Computed values

Si2N2O/Si(001), N atom (bonded to 2 Si at 1.66 to 1.69 Å with an angle of 138°; 3.5 Å from the defect's centre; 0.3 Å into the Si from the interface) at an N vacancy (charge -1; 3.2 Å into the amorphous Si2N2O from the interface) in a stack
functional: r2SCAN ΔSCF on HSE06 geometries
remark: atoms' shifts narrowly missed their lab check; one small model of the interface
change in the same atom's N 1s binding energy on introducing the defect: -2.46 eV

bare (110) face of GaAs, N atom (bonded to 2 H and N) of intact adsorbed N2H4, adsorbate coverage of 0.74 per nm²
functional: HSE06 ΔSCF on r2SCAN+rVV10 geometries
remark: not checked against measurements
N 1s CLS vs. the N site with 2 H and one N as bonded neighbors in gas-phase N2H4: -0.51 eV

hydroxylated monoclinic ZrO2(001), with 7.5 bridging OH per nm², N atom (in C7H11HfN; bonded to 2 C and Hf, and to Zr of the surface) of the adsorbed product of the step O-H* + O-Hf(C5H5)(NMe2)2* → (O)2Hf(C5H5)(NMe2)* + HNMe2 (earlier: HfCp(NMe2)3 binds at O-H and loses NMe2 as HNMe2), coverage 0.93 per nm²
functional: r2SCAN ΔSCF on r2SCAN+rVV10 geometries
remark: not checked against measurements; the product may have lower forms
N 1s binding-energy shift relative to gas-phase HfCp(NMe2)3 (N bonded to 2 C and Hf), averaged over 3 atoms of this kind: -0.04 eV
ΔEIS(N 1s) relative to N bonded to 2 C and Hf in gaseous HfCp(NMe2)3, averaged over 3 such atoms: 0.95 eV
ΔBE_FS(N 1s) vs. N bonded to 2 C and Hf in gas-phase CpHf(NMe2)3, averaged over 3 such atoms: -0.99 eV

bare (100) face of TiN, N atom (in C9H24N3Zr; bonded to 2 C and Zr, and to Ti of the surface; one of 2 alike) of the adsorbed product of the step Zr(NEtMe)4 → Zr(NEtMe)3* + NEtMe*, adsorbate coverage of 0.86 per nm²
functional: RPBE ΔSCF on r2SCAN+rVV10 geometries
remark: not checked against measurements; the product may have lower forms; the hole is probably overscreened in this small cell
core-level N 1s binding-energy shift (relative to N bonded to 2 C and Zr in gaseous Zr(NEtMe)4, after adding the adsorbate-free surface's work function): -0.95 eV